[r²SCAN with HSE06 band edges] V2O3(SeO4)2 (space group C2/c), interstitial O, in equilibrium with the phases into which the crystal would decompose (remark: further charges may be stable): formation energy (charge +2, Fermi level at VBM) = -2.66 eV, formation energy (charge +1, Fermi level at VBM) = -0.84 eV, formation energy (charge 0, Fermi level at VBM) = 1.02 eV
[r2SCAN] Rh₄LaSr (space group F4̄3m, cubic), (111) facet, outermost layer half a layer of Rh, subsurface Sr: vacuum work function = 2.3 eV
[PBE0] monoclinic ZrO2 (space group P21/c), Ca on Zr's site next to Hf on Zr's site: pairing energy (positive = bound) for Ca_{Zr}²⁻ + Hf_{Zr}⁰ -> (Ca_{Zr}-Hf_{Zr})²⁻ = 0.02 eV
[r2SCAN] WC-type niobium(III) nitride, isolated Al solute atom (remark: it replaces Nb): solution enthalpy at the solid solubility limit = 3.39 eV, ΔV on adding the solute = -3.0 Å³ per solute atom